HgCdZn5O7 (space group R3m)
functional: MACE-MPA-0 (machine-learned potential)
lowest zone-center optical phonon frequency (negative if imaginary): 13.86 cm-1

Ni2B3 (space group P63/mmc)
functional: HSE06 hybrid DFT
lowest zone-center optical phonon frequency (negative if imaginary): 138.6 cm-1